DFT results

SevenNet-l3i5+D3(BJ) (machine-learned potential) gives Ge₂SiN₄ (No. 11) (-2.4% biaxial strain in the (010) plane) a strain energy per atom of 17.93 meV atom⁻¹ and an average in-plane stress (tensile positive) of -10.36 GPa.

GGA-PBE predicts that ordered HfSn₀.₅Si₀.₅O₄ (No. 119) has a formation energy of -2.8 eV per atom.

HSE gives an isolated sheet of CuCl an E_vac − E_VBM of 6.9 eV.

GGA-PBEsol gives Li₂GeCrS₆ (No. 146) a volume of 18 Å³/atom.

GGA-PBE gives SrInAs (No. 156) a volume of 31 Å³/atom.

HSE06@PBE predicts that 8H-ZnS (P63mc) (+2.4% biaxial strain in the (0001) plane, other dimensions held) has a calculated minimum direct band gap of 3.017 eV. In the lab, unstrained ZnS (8H, P63mc) shows a band gap of 3.83 eV.

GGA-PBE predicts that Li2Ni3C2 (Pbam) has a volume of 9 Å³/atom.

SevenNet-0 (machine-learned potential) predicts that Pd₃Au₂NiSn₂ (No. 25) has a lowest ω_opt(Γ) (< 0 if imaginary) of 20.08 cm^-1.